Calculated properties

## gaseous AsFBr, name: bromofluoroarsenic
G0W0@ωB97X-D3(BJ)//ωB97X-D3(BJ) results
remark: not checked against measurements
binding energy of occupied level 13 (counted from the highest, with levels of like energy grouped): 24.9 eV
binding energy of occupied level 14 (counted from the highest, with levels of like energy grouped): 36.6 eV

## gaseous Si(NH2)(NMe2)2, name: amidobis(dimethylamido)silicon
G0W0@ωB97X-D3(BJ)//ωB97X-D3(BJ) results
remark: not checked against measurements
binding energy of occupied level 13 (counted from the highest, with levels of like energy grouped): 15.3 eV
binding energy of occupied level 14 (counted from the highest, with levels of like energy grouped): 15.6 eV
binding energy of occupied level 15 (counted from the highest, with levels of like energy grouped): 15.8 eV
binding energy of occupied level 16 (counted from the highest, with levels of like energy grouped): 16.5 eV
binding energy of occupied level 17 (counted from the highest, with levels of like energy grouped): 17.2 eV
binding energy of occupied level 18 (counted from the highest, with levels of like energy grouped): 20.1 eV

## gaseous GaO2, name: gallium dioxide
G0W0@ωB97X-D3(BJ)//ωB97X-D3(BJ) results
remark: not checked against measurements
binding energy of occupied level 13 (counted from the highest, with levels of like energy grouped): 30.6 eV
binding energy of occupied level 14 (counted from the highest, with levels of like energy grouped): 32.2 eV

## gaseous RhOF2, name: difluorooxorhodium
G0W0@ωB97X-D3(BJ)//ωB97X-D3(BJ) results
remark: not checked against measurements
binding energy of occupied level 13 (counted from the highest, with levels of like energy grouped): 17.8 eV
binding energy of occupied level 14 (counted from the highest, with levels of like energy grouped): 17.9 eV
binding energy of occupied level 15 (counted from the highest, with levels of like energy grouped): 30.8 eV
binding energy of occupied level 16 (counted from the highest, with levels of like energy grouped): 31.8 eV
binding energy of occupied level 17 (counted from the highest, with levels of like energy grouped): 35.9 eV

## gaseous CoCp(C4H6), name: (butadiene)(cyclopentadienyl)cobalt
G0W0@ωB97X-D3(BJ)//ωB97X-D3(BJ) results
remark: not checked against measurements
binding energy of occupied level 13 (counted from the highest, with levels of like energy grouped): 13.6 eV
binding energy of occupied level 14 (counted from the highest, with levels of like energy grouped): 13.9 eV
binding energy of occupied level 15 (counted from the highest, with levels of like energy grouped): 14.8 eV
binding energy of occupied level 16 (counted from the highest, with levels of like energy grouped): 16.6 eV
binding energy of occupied level 17 (counted from the highest, with levels of like energy grouped): 17.4 eV
binding energy of occupied level 18 (counted from the highest, with levels of like energy grouped): 17.6 eV

## gaseous TaCl3Br2, name: dibromotrichlorotantalum
G0W0@ωB97X-D3(BJ)//ωB97X-D3(BJ) results
remark: not checked against measurements
binding energy of occupied level 13 (counted from the highest, with levels of like energy grouped): 14.8 eV
binding energy of occupied level 14 (counted from the highest, with levels of like energy grouped): 24.6 eV
binding energy of occupied level 15 (counted from the highest, with levels of like energy grouped): 24.6 eV
binding energy of occupied level 16 (counted from the highest, with levels of like energy grouped): 25.4 eV

## gaseous Ga(NH2)2, name: diamidogallium
G0W0@ωB97X-D3(BJ)//ωB97X-D3(BJ) results
remark: not checked against measurements
binding energy of occupied level 13 (counted from the highest, with levels of like energy grouped): 25.4 eV
binding energy of occupied level 14 (counted from the highest, with levels of like energy grouped): 26.0 eV
binding energy of occupied level 15 (counted from the highest, with levels of like energy grouped): 26.6 eV
binding energy of occupied level 16 (counted from the highest, with levels of like energy grouped): 26.6 eV

## gaseous dmap, name: 1-dimethylamino-2-propoxyl radical
G0W0@ωB97X-D3(BJ)//ωB97X-D3(BJ) results
remark: not checked against measurements
binding energy of occupied level 13 (counted from the highest, with levels of like energy grouped): 14.6 eV
binding energy of occupied level 14 (counted from the highest, with levels of like energy grouped): 14.8 eV
binding energy of occupied level 15 (counted from the highest, with levels of like energy grouped): 15.4 eV
binding energy of occupied level 16 (counted from the highest, with levels of like energy grouped): 15.8 eV
binding energy of occupied level 17 (counted from the highest, with levels of like energy grouped): 16.3 eV
binding energy of occupied level 18 (counted from the highest, with levels of like energy grouped): 16.6 eV

## gaseous Zn(CF3), name: (trifluoromethyl)zinc
G0W0@ωB97X-D3(BJ)//ωB97X-D3(BJ) results
remark: not checked against measurements
binding energy of occupied level 13 (counted from the highest, with levels of like energy grouped): 37.4 eV
binding energy of occupied level 14 (counted from the highest, with levels of like energy grouped): 39.9 eV

## gaseous CF2=CFCH=CH2, name: 1,1,2-trifluoro-1,3-butadiene
G0W0@ωB97X-D3(BJ)//ωB97X-D3(BJ) results
remark: not checked against measurements
binding energy of occupied level 13 (counted from the highest, with levels of like energy grouped): 20.5 eV
binding energy of occupied level 14 (counted from the highest, with levels of like energy grouped): 21.9 eV
binding energy of occupied level 15 (counted from the highest, with levels of like energy grouped): 24.8 eV
binding energy of occupied level 16 (counted from the highest, with levels of like energy grouped): 26.4 eV
binding energy of occupied level 17 (counted from the highest, with levels of like energy grouped): 38.5 eV
binding energy of occupied level 18 (counted from the highest, with levels of like energy grouped): 40.3 eV

## gaseous MoCl4(NCMe), name: (acetonitrile)tetrachloromolybdenum
G0W0@ωB97X-D3(BJ)//ωB97X-D3(BJ) results
remark: not checked against measurements
binding energy of occupied level 13 (counted from the highest, with levels of like energy grouped): 13.4 eV
binding energy of occupied level 14 (counted from the highest, with levels of like energy grouped): 14.3 eV
binding energy of occupied level 15 (counted from the highest, with levels of like energy grouped): 16.6 eV
binding energy of occupied level 16 (counted from the highest, with levels of like energy grouped): 17.4 eV
binding energy of occupied level 17 (counted from the highest, with levels of like energy grouped): 18.8 eV
binding energy of occupied level 18 (counted from the highest, with levels of like energy grouped): 23.7 eV

## gaseous Co(CO)(NO)(NMe3), name: carbonyl(nitrosyl)(trimethylamine)cobalt
G0W0@ωB97X-D3(BJ)//ωB97X-D3(BJ) results
remark: not checked against measurements; spin-contaminated
binding energy of occupied level 13 (counted from the highest, with levels of like energy grouped): 13.6 eV
binding energy of occupied level 14 (counted from the highest, with levels of like energy grouped): 13.8 eV
binding energy of occupied level 15 (counted from the highest, with levels of like energy grouped): 14.0 eV
binding energy of occupied level 16 (counted from the highest, with levels of like energy grouped): 14.3 eV
binding energy of occupied level 17 (counted from the highest, with levels of like energy grouped): 14.6 eV
binding energy of occupied level 18 (counted from the highest, with levels of like energy grouped): 14.8 eV